First-principles data

formula  symmetry  functional  volume [Å³/atom]
YNiSn3  I4/mmm  r²SCAN  23
Nd5NSe4  C2/m  PBEsol  24